First-principles data

Within HSE06-D3(BJ)//r²SCAN+rVV10, the reaction N-H* + AlMeCl2 → N-AlCl2* + CH4 (first ligand exchange) on β-Si3N4(0001) with 6.0 NH2 and 6.0 NH per nm² (1.50 nm² cell) (remark: not checked against measurements) is found to have a binding energy of the reactant to the surface (negative if bound) of -2.21 eV, a net energy change from isolated reactants to isolated products of -1.39 eV, a reaction energy from separated reactants to separated products at the most favorable site found of -2.61 eV, a pre-desorption reaction energy E_rxn (vs. separated reactants) of -1.58 eV and a volatile by-product desorption energy of 0.19 eV.
The (Mg_Ga–Be_Ga) defect complex in monoclinic gallia (charge -1, spin 1/2, on the Ga site with 4 O at a mean 1.84 Å and the Ga site with 6 O at a mean 2.00 Å, about C1 symmetry, nucleus: Ga with 4 O at 1.83 to 1.86 Å, 3.36 Å from the atom with the most spin) was studied in HSE06 (remark: the isotropic part lacks core polarization), where its Fermi contact term for ⁶⁹Ga equals -10.0 MHz and its anisotropic part (A∥ − a_iso)/2 of the ⁶⁹Ga hyperfine interaction equals 0.47 MHz.
A neutral Y atom on Al's site in clean (0001) face of AlN in the (2×2) aluminum-adatom phase (1.00 nm² cell) was studied in r²SCAN+rVV10 (remark: includes a rearrangement of the surface; its k-points omit Γ, so the gap may be too wide), where its highest occupied level of the slab (with Y in the fifth atomic layer, relative to vacuum) equals -4.43 eV and its lowest unoccupied level of the slab (with Y in the fifth atomic layer, relative to vacuum) equals -3.01 eV.
Within HSE06 on r²SCAN geometries, an O atom (bonded to 1 In and 2 Ga; 3.55 Å from the defect) at interstitial H (charge -1; as H on metal; nearest metals Ga at 1.7 Å, In at 2.2 Å, Ga at 2.8 Å, Zn at 2.9 Å and In at 3.0 Å) in a-In–Ga–Zn–O with cation ratio In:Ga:Zn = 2:3:1 (remark: such values missed their lab check; a learned potential made the glass; usually not the lowest form at this charge; includes a lasting rearrangement of the glass) is found to have a ¹⁷O quadrupole coupling C_Q (eQV_zz/h) of 3.70 MHz.
Within rev-vdW-DF2 + harmonic transition-state theory, S out-diffusion at Si-terminated NbSi2(10-12) (1.0 S atoms/nm², from its most stable site up to 2.15 Å deep to that on the surface) (remark: not checked against measurements; a host atom moved far off its site; metastable, as a structure with a displaced host atom lies over 1 eV lower; a lower route may have been missed; rough, as the saddle is mainly a motion of other atoms; the saddle leads to a state with a displaced host atom) is found to have a log10 of the rate coefficient in 1/s at 200 °C of 10.5, a log10 of the rate coefficient in 1/s at 300 °C of 10.9 and a log10 of the rate coefficient in 1/s at 400 °C of 11.2.
Within r2SCAN, Br hopping between interstitial positions in titanium trialuminide (#139) (at rest Br takes a site of Al and pushes that atom out, at the highest saddle for diffusion in three dimensions, Br next to 4 Al and 2 Ti, host Al displaced off the lattice sites) is found to have a partial charge on bromine from Bader analysis of -1.35 e and a V_Bader(Br) of 21.6 Å³.
The (Y_Zr–La_Zr) defect complex in baddeleyite (zirconium oxide) (charge -1, spin 1/2, about C1 symmetry) was studied in HSE06 (remark: this charge is never the stable one), where its total lanthanum spin population equals 0.03 electrons, its total oxygen spin population equals 0.99 electrons, its total yttrium spin population equals -0.01 electrons and its total zirconium spin population equals -0.02 electrons.
Within optB88-vdW on rev-vdW-DF2 geometries, an ordered monolayer of the phosphonic acid C6H6F9O3P (R-PO(OH)2 → RPO3H* + H*, R = 1H,1H,2H,2H-perfluorohexyl, H* on a surface anion) on bare (10-10)-oriented GaN surface (2.43 molecules per nm², 2 per cell) (remark: this kind of calculation missed its lab check; such changes were mostly too negative; protons moved, so the layer isn't quite the equation's product) is found to have a work function shift relative to the uncoated surface, from the vacuum potential step in the absence of band bending of 1.16 eV.
Within PBEsol ΔSCF on r²SCAN+rVV10 geometries, a surface Ta atom (bonded to 5 N, and to I of the adsorbate; 0.6 Å below the adsorbate-free surface's top heavy atom; one of 2 alike) beside intact adsorbed SiH2I2 on clean, distorted cubic TaN(100) surface (coverage 0.65 per nm²) (remark: its lab check passed, but had no case like this; the thin slab distorts; the surface is metastable, as it has a lower form; the slab is probably too thin, so it may be 0.4 eV off; at best metastable, as a reacted form is lower) is found to have a Ta 4f7/2 CLS relative to the substrate component of -0.18 eV.
The ligand transfer F* + SiHCl(CH3)2 → H* + SiFCl(CH3)2, which hands H to a top Al atom (originally bonded to 6 F) on six-coordinate site of α-AlF3(01-12) (1.92 nm² cell) was studied in r²SCAN+rVV10, where its ZPE(TS) − ZPE(adsorbed state) equals -0.01 eV, its zero-point energy correction to the transition-state energy, relative to the separated reactants equals 0.04 eV, its change in zero-point energy on adsorption, before reaction equals 0.04 eV and its zero-point contribution to the reaction energy with reactants and products both at infinite separation equals -0.01 eV.
Within HSE06, an O vacancy in amorphous In-Al oxide (In:Al = 2:1) (remark: a learned potential made the glass; probably too shallow; leaves out levels buried in the valence band; some of its traps are shallow in r2SCAN, and may ionise in a larger cell) is found to have a σ_sites of the occupied KS defect level, charge 0 of 0.36 eV.
Within HSE06 on r²SCAN+rVV10 geometries, a bilayer of boron phosphide on MoSSe (Se-Mo-S from the bottom) in AbA Cb stacking (sites lettered from the bottom, anions in capitals, strained to a common lattice) (remark: not checked against measurements) is found to have a VB edge position at K relative to E_vac on the upper side of -5.507 eV, a layer-projected weight of the valence band maximum (VBM) on layer 1 from the bottom of 9 %, a layer-projected weight of the valence band maximum (VBM) on layer 2 from the bottom of 91 %, a K-valley conduction band edge Ec relative to the vacuum level on the upper side of -4.145 eV, a proportion of the conduction-band-edge state localised in layer 1 from the bottom of 23 % and a proportion of the conduction-band-edge state localised in layer 2 from the bottom of 77 %.
An O vacancy with added H (charge +1; 0.9 Å into the amorphous SiO2 from the interface at the Ga face (0001) of GaN; nearest its centre are H at 0.0 Å, Si at 1.6 Å and Ga at 1.9 Å) in a stack of SiO2 on polar GaN surfaces was studied in PBEsol on HSE06 geometries (remark: atoms' shifts narrowly missed their lab check; one small model of the interface), where its defect-induced initial-state ΔEB(Si 2p) for one atom at a distance of 3.4 Å from the defect center equals 0.47 eV, its defect-induced initial-state ΔEB(O 1s) for one atom at a distance of 3.5 Å from the defect center equals 0.49 eV, its defect-induced initial-state ΔEB(N 1s) for one atom at a distance of 3.7 Å from the defect center equals 0.60 eV and its defect-induced initial-state ΔEB(O 1s) for one atom at a distance of 3.8 Å from the defect center equals 0.31 eV.
the aqueous equilibrium [WOF(OH)2(H2O)2] ⇌ [WOF(OH)3]⁻ + H2O + H⁺ was studied in PBE0-D3(BJ)/SMD//B3LYP-D4 with no outer waters and a literature proton hydration energy (remark: the same calculation in ωB97M-V/SMD missed its lab check; the method's mean absolute error on like measurements is 4.1 log units), where its pKa value at 25 °C equals 1.1.
Ta on Si's site in 4H-SiC (P63mc) (4H polytype, charge -1, spin 1, on the quasi-cubic site of Si, about C3v symmetry, nucleus: Si with 4 C at 1.88 to 1.90 Å, 4.54 Å from the atom with the most spin, mean of 3 alike) was studied in r²SCAN on HSE06 geometries (remark: the isotropic part lacks core polarization), where its A_iso(²⁹Si) equals -3.76 MHz and its ²⁹Si dipolar hyperfine coupling T (A∥ = a_iso + 2T) equals -0.10 MHz.
(Sr, Sn)-codoped w-AlN with Sr on 12.5% and Sn on 12.5% of cation sites (stress-free, one quasi-random Al36Sr6Sn6N48 cell, lowest unconstrained path found for polarization reversal in 48 formula units) was studied in HSE06 on r²SCAN+rVV10 geometries, where its calculated energy band gap (at the transition state) equals 2.05 eV.